Calculated properties

| Formula | Space group | Functional | Remark | Energy of mixing from Mg6S5Se and Mg6S5Te in the C222 structure [meV/atom] |
|---|---|---|---|---|
| Mg12S10TeSe | C2 | TPSS | doubtful: it includes the strain energy of another functional's geometry | 0.958 |